DFT results

Crystal & Symmetry & System & Method & Remark & Result \\
\hline
Mn2Ge & #194 & -1% uniaxial strain parallel to [0001] & mBEEF & - & density of states within about 0.2 eV of the Fermi level 0.513 states/eV per atom; spin polarisation near the Fermi level -22.42 %; largest spin moment on one atom 3.355 μB \\
CsNaBr2 & P4/nmm & on the lattice of CsAgBr2 & HSE06 & doubtful & hole mass (harmonic mean over directions) 1.175 m_e \\